Calculated properties

r2SCAN meta-GGA run on K2GeTe3O12 in R-3m finished: net magnetic moment μ = 0.00 μB per atom
HSE06 (on a learned potential's structures, which DFT didn't relax again where its forces were small, with any size correction from that potential's own relaxations, and in HSE06's lattice) run on LiNdO2 in No. 14 finished: energy barrier for interstitial hydrogen migration in three dimensions with the HSE06 hybrid functional = 0.766 eV
r2SCAN+rVV10 run on Ga2MoO6 in No. 136 finished: density = 5.97 g cm⁻³, energy above the lowest-energy combination of other phases = 53 meV per atom, cohesive energy E_c = 5.31 eV per atom
r2SCAN meta-GGA run on Ho3Cu7Si4 in No. 12 finished: modulus of rigidity (G) = 70 GPa, Young's modulus of elasticity = 176 GPa
r2SCAN meta-GGA run on Sc3Ni2In4H in No. 174 finished: volume per atom = 17.4 Å³ per atom
r2SCAN+rVV10 run on TiTaN in No. 129 finished: density = 10.69 g cm⁻³, energy above the lowest-energy combination of other phases = 59 meV per atom, cohesive energy E_c = 7.29 eV per atom, total density of states (TDOS) at E_F = 0.40 per eV per atom
r2SCAN meta-GGA run on Mn3AlC in No. 221 finished: density = 5.46 g cm⁻³, energy above the lowest-energy combination of other phases = -8 meV per atom, cohesive energy E_c = 4.36 eV per atom, total density of states (TDOS) at E_F = 0.52 per eV per atom
HSE06+D3 run on trigonal GST-147 finished: calculated electronic band gap = 0.12 eV [experiment: GeSb4Te7 (amorphous): optical gap = 0.5 eV (film, optical transmission)]